* a C dangling bond (backed by three Si) near the interface of SiO2 on the polar faces of 4H-SiC, 0.8 Å into the 4H-SiC from interface 2, the C face, (000-1), of 4H-SiC against SiO2, total charge +1, reaction: among the atoms of C-H + H in a bond of the channel, a step that breaks C-H and Si-H and forms C-H and C-Si: HISS (remark: one path at one site in one model; the products have a lower arrangement; the same calculation in HSE06 missed its lab check) energy of the final state relative to the neutral dangling bond alone, H2 in the gas and a hole at the valence edge of 4H-SiC -2.20 eV